Simulation summary

Compound, Space group, System, Method, Remark, Result
PtSn2S4Se2, No. 12, under biaxial strain of +0.5% in the (100) plane, PET-OMat-S+D3(BJ) (machine-learned potential), -, lowest zone-center optical phonon frequency (negative if imaginary) 54.20 cm^-1
KLa2NbO6, C2/m, +1% biaxial strain in the (001) plane, PET-MAD-S 1.6 (machine-learned potential), without LO-TO splitting, top zone-centre optical mode 759 cm^-1
MnLa2Ba, No. 160, -, GGA-PBEsol, without LO-TO splitting, top zone-centre optical mode 128 cm^-1
Bi2YLa, No. 166, under biaxial strain of +1% in the (10-10) plane, MACE-MPA-0 (machine-learned potential), -, atomic volume 34.8 A^3/atom